Calculated properties

Q: What does r²SCAN+U+rVV10 give for CoF$_2$ (P$\bar{3}$1m, No. 162)?
A: The magnetization M is 0.3 μB per atom.

Q: What does r²SCAN+rVV10 give for BiAgMg (F$\bar{4}$3m, No. 216)?
A: The magnetization M is 0.0 μB per atom.

Task: estimate the r2SCAN meta-GGA result for Ir$_2$MgLa$_2$Ba$_2$O$_{12}$ (R$\bar{3}$, No. 148) (remark: the magnetic order is undecided).
Answer: magnetization M 0.0 μB per atom

Q: What does r²SCAN+rVV10 give for MoNi$_2$S$_5$ (P2/m, No. 10) (remark: the magnetic order is undecided)?
A: The magnetization M is 0.0 μB per atom.

Task: estimate the r2SCAN meta-GGA result for AgMoBaP$_3$ (C222$_1$, No. 20).
Answer: magnetization M 0.0 μB per atom

Q: What does r2SCAN meta-GGA give for GaSi$_2$ (P$\bar{1}$, No. 2)?
A: The magnetization M is 0.0 μB per atom.

Q: What does r2SCAN meta-GGA give for PbTi$_8$HfSi$_2$C$_6$ (R3m, No. 160)?
A: The magnetization M is 0.0 μB per atom.

Task: estimate the r2SCAN meta-GGA result for Al$_4$Mo$_3$B$_2$ (P$\bar{3}$m1, No. 164).
Answer: magnetization M 0.0 μB per atom

Task: estimate the r2SCAN meta-GGA result for AlMoTi$_2$ (Fm$\bar{3}$m, No. 225).
Answer: magnetization M 0.0 μB per atom

Q: What does r²SCAN+rVV10 give for NiAuO$_5$N (P$\bar{1}$, No. 2) (remark: the magnetic order is undecided)?
A: The magnetization M is 0.1 μB per atom.

Task: estimate the r²SCAN+U+rVV10 result for CoWO3(CO3) (R3) (remark: the magnetic order is undecided).
Answer: magnetization M 0.0 μB per atom

Task: estimate the r2SCAN meta-GGA result for BaSrCu2S3 (C2).
Answer: magnetization M 0.0 μB per atom